DFT results

According to r2SCAN meta-GGA, Cu at an interstitial site (Cuᵢ) in orthorhombic LaInN₂ in Pnma, No. 62 (remark: may include the filling of a band) has a single-atom copper binding energy in the host of -3.40 eV.